Calculated properties

Within r2SCAN+U, Na2BaMn(PO4)2 in P-3m1 is found to have a maximum local spin magnetic moment μ_spin within a sphere of 4.27 Bohr magnetons.
Within DFT (r2SCAN), FePS in Pmn2₁ is found to have a maximum local spin magnetic moment μ_spin within a sphere of 0.97 Bohr magnetons, an average spin splitting in the highest 1 eV of occupied states of 0.091 eV, a splitting between spin-up and spin-down bands averaged over the bottom 1 eV of empty states of 0.065 eV, a maximum spin polarisation of the current of 22 % and a ΔE (lowest non-altermagnetic order minus lowest altermagnetic order) of 0.5 meV per magnetic atom.